According to HSE06, the Si_Zr-Y_Zr complex in monoclinic zirconium dioxide (charge 0, spin 1/2, about C1 symmetry, nucleus: Zr with 7 O at 2.05 to 2.22 Å, 2.19 Å from the atom with the most spin) (remark: a lower, rearranged state exists; the isotropic part is numerically unsure by about 3 MHz; the isotropic part lacks core polarization) has a ⁹¹Zr isotropic hyperfine coupling constant of 14.4 MHz.